Calculated properties

formula, system, method, remark, infrared intensity per cell for polarization perpendicular to the surface [km/mol]
bare Si(001)-2×1, "band of the Si-Si stretch of SiH2 bonded to Si (one mode per cell) at the reacting site after the step Si2H6(g) → Si2H5* + H* (at the two atoms of one dimer (bare Si and bare Ge)), slab model with a cell area of 2.4 nm²", rev-vdW-DF2, not checked against measurements; the product may have lower forms, 1.2
amorphous SiO2 with 4.1 OH per nm², "band of the symmetric Si-O stretch of OH bonded to Si (mixed with the motion of the slab's own bonds; one mode per cell) at the reacting site after the step O-H* + SiMe3Cl → O-SiMe3* + HCl, 1.5 nm² cell", GGA-PBEsol, "not checked against measurements; one small patch, and a learned potential made the glass; the product may have lower forms", 0.3